When hydroxylated monoclinic HfO$_{2}$(001), with 7.6 bridging OH per nm² (cell area 1.05 nm²) is calculated with r2SCAN+rVV10, the VBM of the upper half of the slab vs. vacuum is -7.09 eV and the LUMO energy of the top half of the slab with respect to the vacuum level is -2.26 eV.
We ran ωB97X-D3(BJ) on gaseous CFClI2 (name: chlorofluorodiiodomethane) and found that its ZPE is 0.262 eV, its minimum harmonic frequency ω$_{min}$ is 116 1/cm and its ω$_{max}$ (harmonic) is 1089 1/cm.
We ran ωB97M-V/SMD//B3LYP-D4 on the first transition state in the aqueous cleavage of the Si-F bond of Si(SiH3)3-F (a cluster model of silicon after a halogen's etch) by HO2⁻ (keeping its O-O bond) (3 further explicit waters, etchant at 1 mol/L, associative path; at this point: Si-O forms) and found that its Wiberg bond order between the central Si and the leaving F is 0.56, its IAO charge on the central Si atom is 0.53 e and its IAO charge q(F) of the leaving atom is -0.61 e.
We ran transition-state theory on r2SCAN-D4//PBE0-D3(BJ) on the gas-phase reaction ZrCp(NMe2)3 + HF → ZrF(NMe2)3 + CpH (remark: not checked against measurements; the barrier from the reactants' complex may be much higher) and found that its lg(k′/s⁻¹) at 200 °C and 100 Pa coreactant partial pressure, pseudo-first-order is 1.4, its lg(k′/s⁻¹) at 300 °C and 100 Pa coreactant partial pressure, pseudo-first-order is 1.6 and its lg(k′/s⁻¹) at 400 °C and 100 Pa coreactant partial pressure, pseudo-first-order is 1.8.
We ran r2SCAN ΔSCF on a defect pair of a missing Zn atom and a S atom occupying an O lattice site in wurtzite zinc(II) oxide (charge -2, atom: O with 3 Zn at 1.88 to 1.89 Å, 2.3 Å from the defect) (remark: such values missed their lab check) and found that its change in oxygen 1s binding energy from its perfect-crystal value is -1.86 eV, its initial-state term of ΔE$_{B}$(O 1s) (defective minus perfect crystal) is -1.91 eV and its ΔE$_{B}$(O 1s) due to final-state effects (vs. the pristine host) is 0.05 eV.
We ran r²SCAN on an O atom (bonded to 1 In, 1 Ga and 1 Zn; 3.34 Å from the defect) at an O vacancy holding two H (charge 0; as two H on metals; the missing O was bonded to 3 In and 1 Zn; nearest metals Zn at 1.9 Å, In at 2.2 Å, In at 2.2 Å, In at 2.3 Å and Zn at 3.0 Å) in non-crystalline InGaZnO$_{4}$ (remark: such values missed their lab check; a learned potential made the glass) and found that its ¹⁷O NMR quadrupolar coupling parameter C_Q is 4.85 MHz and its quadrupole asymmetry parameter η is 0.73.
We ran PBEsol ΔSCF on r2SCAN+rVV10 geometries on a Cl atom (in Cl3Ge; bonded to Ge) of reacted GeCl4 (split into Cl3Ge (on Ir) and Cl (on Ir)) on clean (111) surface of iridium (adsorption density 0.98 nm⁻²) (remark: its lab check passed, but had no case like this; other products may be lower; a charge-transfer final state, so the main line may lie higher) and found that its binding energy of the Cl 2p3/2 photoemission line (zero at the Fermi level, calibrated using one measured line) is 198.63 eV.
We ran ωB97M-V//r2SCAN+rVV10 on the reaction O-H* + Hf(NMe2)4 → O-Hf(NMe2)3* + HNMe2 (Hf(NMe2)4 = tetrakis(dimethylamido)hafnium) at a full inhibitor layer of (dimethylamino)trimethylsilane (bound by SiMe3(NMe2) + H* → SiC3H9* + C2H7N; 3.9 per nm²), less one molecule per cell, on amorphous Ta$_{2}$O$_{5}$ surface with an OH density of 4.7 nm⁻² (supercell area of 1.27 nm²) (remark: not checked against measurements; one patch of a glass that a learned potential made; the slab has a lower form) and found that its energy of the adsorbed products relative to the separated reactants is -1.19 eV and its reaction energy to the fully separated products, referenced to the separated reactants is -1.11 eV.
We ran r²SCAN on the Σ67 (337)[1-10] symmetric tilt grain boundary in rock-salt TiC and found that its smallest distance between two C atoms is 1.38 Å, its nearest-neighbor C-Ti distance (shortest) is 2.00 Å and its smallest distance between two Ti atoms is 2.88 Å.
We ran LAK on BaPtAs2 (space group Cmcm) (r2SCAN structure, axes c < a < b) and found that its ballistic-limit conductance per cross-sectional area, current crossing the (001) plane is 0.389 ×10¹⁵ S/m², its ballistic-limit conductance per cross-sectional area, current crossing the (100) plane is 0.346 ×10¹⁵ S/m², its ballistic-limit conductance per cross-sectional area, current crossing the (010) plane is 0.173 ×10¹⁵ S/m², its ballistic-limit conductance per cross-sectional area, current crossing the (110) plane is 0.339 ×10¹⁵ S/m², its ballistic-limit conductance per cross-sectional area, current crossing the (101) plane is 0.396 ×10¹⁵ S/m² and its ballistic-limit conductance per cross-sectional area, current crossing the (011) plane is 0.382 ×10¹⁵ S/m².
When Si-O hydrolysis by H2O (aqueous, HSQ cluster model SiH$_{3}$-OSiH$_{3}$) (extra explicit H2O: 3, medium: pure water, mechanism: associative) is calculated with r2SCAN-D4/SMD//B3LYP-D4 (remark: this method missed its lab check), the ΔG$_{RC}$ relative to isolated reactants (T = 25 °C) is 23.4 kJ/mol, the free energy of the adduct intermediate relative to the isolated reactants at 25 °C is 73.2 kJ/mol and the relative Gibbs energy of the post-reaction complex (25 °C, separated reactants as zero) is 23.8 kJ/mol.
We ran PBEsol on rescaled r2SCAN geometries on a neutral Mo vacancy in Mo3Si (space group Pm-3n) (removed Mo referred to the pure element) (remark: not checked against measurements) and found that its E$_{f}$ is 2.36 eV.
When a free pair of neutral calcium and gold atoms (lowest state found, head-on (180° c.m. scattering), c.m. energies) is calculated with scalar-relativistic Hartree-Fock (remark: not checked against measurements), the r$_{min}$(E = 1000 eV) is 0.634 Å and the r$_{min}$(E = 3000 eV) is 0.4476 Å.
We ran PBE0-D3(BJ)//ωB97X-D3(BJ) on the gas-phase dissociation ZrO(OH)2 → Zr(OH)2 + O (remark: not checked against measurements; a ground state's spin is unsure) and found that its bond cleavage energy at 0 K is 7.31 eV.
We ran RPBE at r2SCAN's lattice on a defect pair of the H interstitial and the C interstitial in diamond cubic silicon (q = 0, point group C1) and found that its bond length r(C–H) at the defect centre (64-site cell, one-point Brillouin-zone sampling) is 1.106 Å.
When Al(N(CH3)3) adsorbed on Rh(111) precovered with 9.9 AlCl per nm² (A = 1.01 nm²) is calculated with rev-vdW-DF2 (remark: an adsorbed state may be short-lived), the net Bader charge of the adsorbate is 1.18 e, the ΔWF on adsorption is -2.07 eV and the wavenumber of the stiffest harmonic adsorbate mode is 3072 1/cm.